monoclinic Cu₂In₂SeSTe₂ in #5 by r2SCAN meta-GGA -> theoretical density 5.675 g/cm³, average distance from each atom to its closest neighbor 2.453 Å, lattice parameter a 13.31 Å, cell parameter along the b axis 5.942 Å, cell length c 5.981 Å, β (conventional cell) 116.6 deg
tetragonal SrCu₂In₂ in #139 by HSE06 hybrid DFT -> V/N 22.7 A^3/atom
tetragonal Na₂MnSnS₄ in #82 by HSE06 hybrid DFT (remark: doubtful: it relaxed to a cell whose proportions differ from the given one's by over 8%) -> m_h* (harmonic average over directions) 1.255 m_0, largest local magnetic moment (spin contribution) 4.462 Bohr magnetons
tetragonal BaPdSnSi₂ in #107 by DFT-LDA -> theoretical band gap E_g 0.00 eV
tetragonal LiBaSF in #129 by r2SCAN meta-GGA -> static relative permittivity 10.6
rhombohedral ZnIn₂TiO₆ in #146, -4.5% strain applied along the [0001] axis by SevenNet-l3i5 (machine-learned potential) -> V/N 11.9 A^3/atom
CaCu2SiO4 in I-42m by HLE16 -> relative permittivity ε_r (electronic contribution, averaged over directions) 3.323, mean long-wavelength refractive index 1.823
monoclinic Zn₂C₃ in #12 by r2SCAN meta-GGA -> min. optical phonon freq. at Γ (imag. as negative) 85.32 cm-1
Ba2TlAlO5 in Imma by MACE-MPA-0 (machine-learned potential) (remark: without LO-TO splitting) -> highest-frequency Γ mode without LO–TO splitting 730 cm-1
monoclinic Li₂TeS₃ in #9 by r2SCAN meta-GGA (remark: doubtful: it relaxed to a cell whose proportions differ from the given one's by over 8%) -> V/N 21.5 A^3/atom
FeAsSe in P21/c by DD-RSH-CAM -> theoretical band gap E_g 0.69 eV [experiment: band gap = 0.6 eV (arsenopyrite type, ceramic, thermal gap, from data at 600-900 K, resistivity versus temperature)]
tetragonal In₄SnSb in #123 by DFT (PBEsol) -> formation energy from the elements 0.03 eV per atom